DFT results

Y2IrPtSi4 (space group Amm2) | r2SCAN | resistivity times mean free path along worst axis 40.1 ×10⁻¹⁶ Ω m²
CrMnS4 (space group P2/m, No. 10) | r²SCAN+rVV10 | resistivity times mean free path along worst axis 61.2 ×10⁻¹⁶ Ω m² | spin polarisation of current 63 %